{"formula": "Ca4O3F2", "sg": "C2/m", "case": "Cl substituting for O (6-fold site), 1 in 9", "xc": "r²SCAN+D3(BJ)-ATM", "total magnetic moment per cell [μ_B]": 1, "maximum local spin moment [μ_B]": 0.045}
{"formula": "CsLiTeCl6", "sg": "P312, #149", "case": "neutral interstitial cesium (Cs_i), 27-atom host supercell", "xc": "LAK", "total magnetic moment per cell [μ_B]": 1, "maximum local spin moment [μ_B]": 0.148}
{"formula": "johachidolite (CaAlB3O7)", "case": "neutral boron-site vacancy (V_B) (site 1 of 2), 48-atom host supercell", "xc": "LDA", "total magnetic moment per cell [μ_B]": 3, "maximum local spin moment [μ_B]": 0.614}
{"formula": "MgSc2SnN4", "sg": "Pmm2, #25", "case": "neutral tin-site vacancy (V_Sn), 32-atom host supercell", "xc": "r²SCAN+D3(BJ)-ATM", "remark": "doubtful: the moment doesn't fit the electron count, so bands are partly filled on this k-mesh", "total magnetic moment per cell [μ_B]": 3.842, "maximum local spin moment [μ_B]": 1.104}
{"formula": "FrScSe2", "sg": "P63/mmc", "case": "Bi substituting for Se, 1 in 16", "xc": "vdW-DF-cx", "remark": "doubtful: the moment doesn't fit the electron count, so bands are partly filled on this k-mesh", "total magnetic moment per cell [μ_B]": 0.556, "maximum local spin moment [μ_B]": 0.213}
{"formula": "Cs2TlTiCl6", "sg": "R-3, #148", "case": "neutral interstitial thallium (Tl_i), 30-atom host supercell", "xc": "r²SCAN", "total magnetic moment per cell [μ_B]": 4, "maximum local spin moment [μ_B]": 1.325}
{"formula": "Mg6TiO8", "sg": "Fm-3m, #225", "case": "substitutional antimony impurity at the magnesium site (Sb_Mg), on 1 of 24 sublattice sites", "xc": "PBEsol", "remark": "doubtful", "total magnetic moment per cell [μ_B]": 1}
{"formula": "U3Pd3Sb4", "sg": "I-43d, #220", "case": "substitutional bismuth impurity at the antimony site (Bi_Sb), on 1 of 16 sublattice sites", "xc": "LDA", "total magnetic moment per cell [μ_B]": 24, "maximum local spin moment [μ_B]": 1.919}
{"formula": "H2MnPO5", "sg": "P-1, #2", "xc": "HSE06", "total magnetic moment per cell [μ_B]": 16, "maximum local spin moment [μ_B]": 3.476}
{"formula": "In5Ga2P4As3", "sg": "Cm", "case": "neutral As vacancy (site 3 of 3), 42-atom cell", "xc": "r²SCAN+rVV10", "remark": "doubtful: the moment doesn't fit the electron count, so bands are partly filled on this k-mesh", "total magnetic moment per cell [μ_B]": 0.875, "maximum local spin moment [μ_B]": 0.098}
{"formula": "zircon-type gadolinium vanadate", "case": "substitutional chlorine impurity at the oxygen site (Cl_O), on 1 of 24 sublattice sites", "xc": "PBEsol", "total magnetic moment per cell [μ_B]": 43, "maximum local spin moment [μ_B]": 6.880}
{"formula": "HfZrTiS6", "sg": "P3m1", "case": "P substituting for S (site 1 of 6), 1 in 24", "xc": "rVV10", "remark": "doubtful", "total magnetic moment per cell [μ_B]": 0.333, "maximum local spin moment [μ_B]": 0.071}
{"formula": "ScGa4AlN6", "sg": "P3m1, #156", "case": "neutral nitrogen-site vacancy (V_N) (site 4 of 6), 36-atom host supercell", "xc": "PBEsol", "total magnetic moment per cell [μ_B]": 1.001, "maximum local spin moment [μ_B]": 0.161}
{"formula": "rutile (titanium dioxide)", "case": "substitutional cobalt impurity at the titanium site (Co_Ti), on 1 of 16 sublattice sites", "xc": "LDA+U", "total magnetic moment per cell [μ_B]": 4.995, "maximum local spin moment [μ_B]": 3.099}
{"formula": "sodium bifluoride", "sg": "Pnnm, #58", "case": "neutral hydrogen-site vacancy (V_H), 32-atom host supercell", "xc": "r²SCAN", "total magnetic moment per cell [μ_B]": 1, "maximum local spin moment [μ_B]": 0.459}
{"formula": "vanadyl molybdate", "sg": "P4/n, #85", "case": "substitutional fluorine impurity at the oxygen site (F_O) (1-fold site), doped with 10% fluorine", "xc": "r²SCAN+D3(BJ)", "total magnetic moment per cell [μ_B]": 3, "maximum local spin moment [μ_B]": 1.590}
{"formula": "rhombohedral BaBiO3", "sg": "R-3", "case": "Co substituting for Bi (site 2 of 2), 1 in 6", "xc": "r²SCAN", "remark": "doubtful: the moment doesn't fit the electron count, so bands are partly filled on this k-mesh", "total magnetic moment per cell [μ_B]": 3.092, "maximum local spin moment [μ_B]": 2.652}
{"formula": "RhTe6Br3", "sg": "R-3c, #167", "case": "substitutional selenium impurity at the bromine site (Se_Br), on 1 of 12 sublattice sites", "xc": "rVV10", "remark": "doubtful", "total magnetic moment per cell [μ_B]": 0.499, "maximum local spin moment [μ_B]": 0.084}
{"formula": "α-cristobalite SiO2", "sg": "P41212", "case": "Fe substituting for Si, 6.25% Fe", "xc": "PBEsol", "total magnetic moment per cell [μ_B]": 4, "maximum local spin moment [μ_B]": 2.881}
{"formula": "wolframite InTaO4", "sg": "P2/c", "case": "Zn substituting for In, 25% Zn", "xc": "PBEsol+U", "total magnetic moment per cell [μ_B]": 0.999, "maximum local spin moment [μ_B]": 0.089}
{"formula": "TaTe4", "sg": "P4/mcc", "case": "V substituting for Ta, 1 in 8", "xc": "HSE06", "total magnetic moment per cell [μ_B]": 2, "maximum local spin moment [μ_B]": 2.245}
{"formula": "Mg2Cd4HgSe7", "sg": "R3m, #160", "case": "substitutional phosphorus impurity at the selenium site (P_Se) (site 3 of 7), on 1 of 28 sublattice sites", "xc": "r²SCAN", "remark": "doubtful: the moment doesn't fit the electron count, so bands are partly filled on this k-mesh", "total magnetic moment per cell [μ_B]": 0.556, "maximum local spin moment [μ_B]": 0.113}
{"formula": "MgC2", "sg": "P42/mnm", "case": "Ta substituting for Mg, 1 in 16", "xc": "r²SCAN", "total magnetic moment per cell [μ_B]": 1}
{"formula": "Ba2SiO2S2", "sg": "P21/m", "case": "Cl substituting for S (5-fold site), 1 in 8", "xc": "PBEsol", "total magnetic moment per cell [μ_B]": 1, "maximum local spin moment [μ_B]": 0.100}